Relaxed structures from a DFT study of these cases:
- an O vacancy near the interface of amorphous SiO2 on amorphous InGaZnO4
- an O vacancy with added H near the interface of amorphous SiO2 on amorphous InGaZnO4

They can include metastable forms and reference structures, such as a clean host or a free molecule. Learned potentials proposed many of the starting structures, and made any amorphous part.

A periodic cell (Ga20In20O149Si35Zn20), relaxed in r2SCAN:
244
Lattice="11 0 0 0 11 0 0 0 26.3236" pbc="T T T"
O 6.914 4.54 0.013
Si 9.338 10.069 0.126
O 4.781 10.292 0.061
O 7.648 9.969 0.198
O 9.808 0.541 0.43
O 6.768 1.885 0.422
O 1.562 7.487 0.514
Zn 8.882 2.137 0.588
O 4.681 3.729 0.578
Zn 0.478 5.791 0.6
Ga 6.303 0.153 0.746
O 2.189 2.515 0.747
O 2.132 10.443 0.817
In 5.417 5.794 0.923
O 9.573 6.024 1.01
O 6.66 7.466 1.15
O 10.014 9.034 1.204
In 8.642 7.559 1.927
Ga 0.924 8.717 1.915
Zn 3.022 3.887 1.99
In 1.912 1.005 2.207
O 9.086 3.223 2.168
O 1.088 4.737 2.206
O 6.063 10.792 2.509
O 4.315 5.405 2.678
Zn 4.623 9.382 2.701
O 2.712 8.459 2.84
Ga 10.719 3.611 2.869
O 10.969 7.477 3.102
O 0.745 10.257 3.148
O 6.032 2.851 3.185
O 3.519 10.934 3.349
O 0.487 2.026 3.368
Zn 7.883 2.459 3.428
O 3.176 2.548 3.46
Zn 3.681 6.994 3.738
O 8.167 8.543 3.702
Ga 5.571 4.52 3.791
O 7.034 5.639 3.908
Zn 0.815 5.91 3.906
Zn 7.408 10.286 3.878
In 5.044 1.218 4.017
O 8.565 0.826 4.232
Ga 2.253 9.839 4.161
O 5.144 8.229 4.258
O 10.384 4.521 4.509
In 10.646 0.61 4.679
In 9.968 8.175 4.808
O 2.43 6.149 4.94
Zn 6.838 7.404 4.88
Ga 2.561 2.224 5.173
In 8.423 4.925 5.35
O 6.174 10.908 5.305
O 1.76 0.578 5.426
O 4.787 4.604 5.462
O 7.279 3.16 5.634
O 2.682 9.018 5.72
O 10.615 9.832 5.782
O 4.266 1.907 5.945
O 8.606 6.941 5.884
Zn 5.022 9.323 5.966
O 0.201 6.988 6.117
O 10.072 1.863 6.331
O 1.871 3.562 6.3
Zn 10.867 3.647 6.336
Ga 3.167 4.991 6.282
In 7.886 1.221 6.357
Ga 1.906 7.529 6.501
Ga 5.643 3.505 6.74
O 6.213 7.947 6.927
O 9.425 4.747 7.296
In 2.015 10.496 7.262
O 3.048 6.405 7.442
Ga 9.984 6.61 7.502
O 8.198 10.497 7.469
O 4.26 10.17 7.59
Ga 4.522 0.989 7.671
O 6.145 1.845 7.684
Zn 10.059 9.81 7.651
O 6.546 4.881 7.757
O 3.993 3.911 7.901
Ga 7.523 8.831 7.867
O 1.565 8.619 8.173
O 2.772 1.268 8.292
Zn 10.345 1.65 8.331
Zn 5.618 6.619 8.307
O 9.207 8.11 8.315
Ga 2.378 3.057 8.436
O 0.337 0.007 8.461
O 8.476 2.203 8.563
Ga 7.978 4.019 8.6
O 0.542 3.235 8.751
O 0.352 6.14 8.778
In 2.264 6.955 9.381
Ga 6.838 1.469 9.509
O 4.335 7.659 9.462
O 6.83 9.124 9.575
Ga 10.784 4.658 9.674
In 4.758 9.635 9.738
O 5.06 0.722 9.765
Zn 4.83 4.152 9.774
O 8.945 4.925 9.913
Zn 0.911 9.639 9.949
O 6.582 3.288 10.066
O 3.111 3.088 10.254
O 6.282 6.159 10.409
O 3.49 5.593 10.575
O 2.818 10.115 10.724
In 3.082 1.137 10.838
O 10.243 10.304 10.755
In 8.356 9.509 10.886
O 7.66 0.73 11.057
Ga 7.948 5.93 11.127
O 1.378 8.01 11.085
Ga 4.764 6.82 11.234
O 0.564 4.982 11.326
O 9.748 2.599 11.396
Zn 2.426 4.299 11.589
O 8.979 7.361 11.638
Ga 10.443 0.907 11.65
O 1.188 1.489 11.836
In 7.726 2.77 11.871
O 4.77 8.568 11.997
In 0.156 6.902 12.344
Zn 10.683 3.824 12.628
O 7.662 4.782 12.55
In 2.688 8.962 12.665
O 5.706 2.711 12.842
O 7.537 9.432 12.825
O 3.567 1.162 12.96
O 4.529 5.93 13.071
O 9.897 0.07 13.305
Zn 7.862 0.272 13.417
O 2.486 4.286 13.49
O 2.141 6.984 13.464
Ga 5.752 9.171 13.521
O 5.884 0.141 13.645
Zn 8.513 7.885 13.569
Si 4.989 1.485 13.665
In 5.973 4.572 13.728
O 10.269 5.506 13.651
O 10.409 8.415 13.658
O 1.339 10.25 13.734
In 1.664 1.519 13.893
Si 3.085 5.734 13.925
O 8.181 2.116 13.98
O 10.828 2.631 14.116
Si 10.782 9.922 14.082
O 6.632 7.71 14.43
O 4.069 9.178 14.473
Si 9.433 2.536 14.948
O 4.693 2.086 15.135
Si 9.795 5.449 15.193
O 8.674 6.64 15.412
O 9.11 4.026 15.515
O 6.398 5.247 15.541
O 3.491 5.729 15.505
O 10.367 10.068 15.648
Si 7.028 6.705 15.659
O 1.768 1.703 15.872
Si 4.035 9.548 16.067
O 9.609 1.537 16.199
O 0.053 5.699 16.155
O 5.369 10.434 16.312
O 2.672 10.297 16.473
O 7.894 10.621 16.489
Si 9.47 10.988 16.625
Si 4.818 2.248 16.753
Si 2.334 0.793 17.044
O 4.503 3.777 17.034
Si 3.638 5.125 17.015
O 4.215 8.299 17.049
O 6.679 7.329 17.098
Si 6.522 0.085 17.227
O 6.296 1.699 17.172
O 3.752 1.372 17.583
O 2.134 4.882 17.576
Si 0.639 5.503 17.638
Si 5.277 7.447 17.919
O 4.485 6.052 18.044
O 9.929 10.746 18.144
O 1.342 0.751 18.309
O 0.703 6.992 18.285
O 10.653 4.556 18.508
O 6.483 10.584 18.758
Si 10.922 0.645 19.057
O 10.165 2.06 19.243
O 5.737 8.118 19.324
Si 1.286 7.346 19.741
O 2.7 8.134 19.653
Si 10.422 3.559 19.764
Si 5.895 9.635 19.923
O 3.221 3.828 20.344
O 4.384 10.026 20.364
O 1.539 5.958 20.506
O 0.156 10.952 20.483
Si 4.832 3.887 20.612
O 0.266 8.305 20.556
O 0.734 3.489 20.688
O 9.184 4.078 20.695
O 5.08 5.492 20.883
Si 3.373 8.899 20.924
Si 1.93 4.49 21.04
O 6.777 9.767 21.259
Si 0.615 9.683 21.357
O 2.197 9.677 21.704
O 4.081 7.787 21.88
O 5.058 3.091 22.04
Si 5.008 6.482 22.145
Si 8.892 3.951 22.284
O 6.52 6.959 22.405
O 7.635 2.988 22.554
O 2.1 4.675 22.633
O 6.112 0.835 22.846
O 10.867 9.757 22.763
Si 6.795 10.367 22.788
O 8.924 8.023 22.856
Si 6.177 2.434 22.999
O 10.238 3.438 23.011
O 8.573 5.396 23.004
O 8.377 10.598 23.112
Si 7.88 6.862 23.226
O 4.452 5.633 23.437
Si 9.458 9.448 23.44
O 6.125 9.372 23.848
Si 2.986 5.071 23.91
O 5.835 2.871 24.527
Si 10.617 3.44 24.591
O 2.356 6.357 24.697
O 0.785 2.353 24.837
O 3.006 3.718 24.819
O 7.594 6.897 24.832
O 9.706 9.386 25.024
O 3.036 0.934 25.142
O 2.851 9.092 25.077
O 10.94 4.93 25.188
O 9.174 3.16 25.321
Si 2.292 2.38 25.451
In 6.204 8.447 25.646
In 8.735 5.257 25.652
Si 2.76 7.575 25.699
Si 3.18 10.478 25.903
Si 5.99 3.2 26.105
O 4.311 7.271 26.183
